Simulation summary

With r²SCAN, we obtain for the (1 1 0) surface of La$_{2}$MoN$_{3}$ (Immm) a surface energy σ of 1.12 J/m2.